According to r²SCAN+rVV10, monoclinic ZrTeS4 (space group P2/m) (remark: doubtful) has a CBM effective mass of 0.28 m₀.
According to MACE-MPA-0 (machine-learned potential), the (001) facet of orthorhombic SrLa5In6 (space group Immm) (thickness t = 8.3 Å) has a surface energy γ of 0.7 J/m2.
At the HSEsol level, an In_Ga center in trigonal GaAl5P4As2 (space group P3m1) (on 1 of 4 sublattice sites) shows a theoretical largest eigenvalue gap in the neighborhood of the Fermi level of 1.589 eV and a theoretical HOMO-LUMO gap of 1.589 eV.
According to r2SCAN meta-GGA, a S_Sb center in cubic Y3Cu3Sb4 (space group I-43d) (on 1 of 16 sublattice sites) (remark: doubtful) has a ΔE_sub of -0.1 eV.